DFT results

KLiCdO2 (potassium lithium cadmium oxide) (#12) by HSE -> lattice constant a 11.50 Å, lattice constant b 3.570 Å, lattice constant c 7.613 Å, density 4.114 g/cm³, mean distance to the nearest neighbour 2.168 Å, β of the conventional cell 100.4 °
Y2ZrIr3 (P4/mmm) by HSE -> density of states within about 0.2 eV of the Fermi level 0.296 states/eV per atom
Cd2O10P2U (#12) by r²SCAN -> volume 14.3 Å³ per atom
Sr6IrO (strontium iridium oxide) (#162) by vdW-DF3-opt2 -> density of states within about 0.2 eV of the Fermi level 0.666 states/eV per atom
Fe6Co2MnNi intermetallic (#107), ordered, space group I4mm, 57% unlike pairs by GGA-PBEsol -> volume 10.9 Å³ per atom
PbSrSc4O8 (lead strontium scandium oxide) (#162) by DFT-LDA -> electron effective mass 1.72 electron masses
Fe13Ge3 (iron germanide) (#221) by HSE -> density of states within about 0.4 eV of the Fermi level 0.345 states/eV per atom, spin polarisation near the Fermi level -30.80 %, largest spin moment on one atom 3.079 μB
S4Se6Ti5 (#12), ordered, space group C2/m, 53% unlike pairs by TM (remark: doubtful: it includes the strain energy of another functional's geometry) -> formation energy -1.28 eV per atom